Calculated properties

formula  case  functional  work function [eV]
AlPt2  (100)-oriented film, ~11 Å thick, outermost Pt replaced by Ir  HISS  4.69